Computed values

crystal	symmetry	method	anharmonicity measure σ at 300 K from SCPH with an r2SCAN-corrected potential
SrZnSbF	P4/nmm	self-consistent phonons (a learned potential corrected by r2SCAN, on DFT's structure as the potential relaxed it when warm)	0.31